At the HSE03 level, SrPt2GaAl (I-4m2) (remark: without LO-TO splitting) shows a highest zone-center phonon frequency of 270 cm⁻¹.